{"compound": "triclinic Sn₇PbBe₈As₁₂P₄", "space_group": "P1, #1", "system": "(12-1)-oriented surface", "method": "r2SCAN meta-GGA", "remark": "may be polar", "surface energy [J/m²]": 0.89}
{"compound": "Th2NiRu", "space_group": "P21/m", "system": "(10-1) surface, no spin", "method": "r2SCAN meta-GGA", "surface energy [J/m²]": 1.24}
{"compound": "L21 SnZrPd₂", "system": "(331)-oriented surface", "method": "r2SCAN meta-GGA", "surface energy [J/m²]": 1.43}
{"compound": "tetragonal Pt₃SmB", "space_group": "P4mm, #99", "system": "(110)-oriented surface", "method": "r2SCAN meta-GGA", "surface energy [J/m²]": 1.59}
{"compound": "PoO2", "space_group": "Fm-3m", "system": "(110) surface", "method": "r2SCAN meta-GGA", "remark": "perhaps lowered by a distortion", "surface energy [J/m²]": 0.58}
{"compound": "orthorhombic NiTaP₂", "space_group": "Pnma, #62", "system": "(210)-oriented surface, spin-restricted", "method": "r2SCAN meta-GGA", "surface energy [J/m²]": 1.64}
{"compound": "orthorhombic actinium sulfide", "space_group": "Pnma, #62", "system": "(111)-oriented surface", "method": "r2SCAN meta-GGA", "surface energy [J/m²]": 0.65}
{"compound": "BaTa2Nb2O6", "space_group": "P4/mmm", "system": "(001) surface", "method": "r2SCAN meta-GGA", "surface energy [J/m²]": 1.20}